formula & space group & case & theory & remark & result \\
\hline
FeCo$_{3}$Pd$_{2}$ & P$\bar{3}$m1 & (11$\bar{2}$0) slab, slab thickness = 7.8 Å & r2SCAN & - & density of states within about 0.2 eV of the Fermi energy 0.760 states/eV per atom; spin polarization near the Fermi level -51.59 %; maximum spin magnetic moment on a single atom 3.250 μ_B \\
MgLa$_{3}$Al & - & film, in (001) orientation,, thickness ≈ 11 Å, indexed as {110} in the underlying tetragonal cell, Lu substituted for the outermost La & HSE06 & - & density of states within about 0.2 eV of the Fermi energy 0.722 states/eV per atom \\
CoPdNi$_{3}$ & Cm & - & PBEsol & - & density of states within about 0.2 eV of the Fermi energy 1.303 states/eV per atom; spin polarization near the Fermi level -76.09 %; Hill-averaged shear modulus G$_{H}$ 96.34 GPa; polycrystalline Young's modulus (Hill) 252.6 GPa; maximum spin magnetic moment on a single atom 1.844 μ_B; polycrystalline Poisson's ratio ν (Hill average) 0.311 \\
VCo$_{3}$Ni$_{3}$ & P6$_{3}$/m & (10$\bar{1}$0) slab, slab thickness = 11.4 Å & r²SCAN+rVV10 & doubtful & density of states within about 0.2 eV of the Fermi energy 0.748 states/eV per atom; spin polarization near the Fermi level -42.06 %; maximum spin magnetic moment on a single atom 2.113 μ_B \\
La$_{3}$Ru$_{2}$Cu$_{4}$ & C2/m & (0 1 0) slab, slab thickness = 8.4 Å & r2SCAN & - & density of states within about 0.2 eV of the Fermi energy 0.372 states/eV per atom \\
VNi$_{3}$ & Pmmn & (0 0 1) slab, slab thickness = 8.7 Å & LDA & - & density of states within about 0.2 eV of the Fermi energy 0.980 states/eV per atom \\
LaBi$_{2}$Sb$_{2}$ & Cmcm & (0 0 1) slab, slab thickness = 9.5 Å & HLE17 & doubtful & density of states within about 0.2 eV of the Fermi energy 0.483 states/eV per atom \\
Y7Pd2Se2 & Imm2 & (010) surface, 15.2 Å film & HSE06 & - & density of states within about 0.2 eV of the Fermi energy 0.762 states/eV per atom \\
ScZrS & P4/nmm & - & HSE06 & - & density of states within about 0.2 eV of the Fermi energy 0.490 states/eV per atom \\
CaCuAl & I4/mmm & (1 0 0) slab, slab thickness = 8.6 Å & PBEsol & doubtful & density of states within about 0.2 eV of the Fermi energy 0.488 states/eV per atom \\
NiAu2 & I4/mmm & (110) surface, 8.0 Å film & LDA & doubtful & density of states within about 0.2 eV of the Fermi energy 1.339 states/eV per atom \\
TiWN & I4$_{1}$md & - & PBEsol & - & density of states within about 0.2 eV of the Fermi energy 0.565 states/eV per atom; Hill-averaged shear modulus G$_{H}$ 130.2 GPa; polycrystalline Young's modulus (Hill) 336.4 GPa; single-crystal elastic constant C11 548.8 GPa; single-crystal elastic constant C12 156.2 GPa; single-crystal elastic constant C13 177.2 GPa \\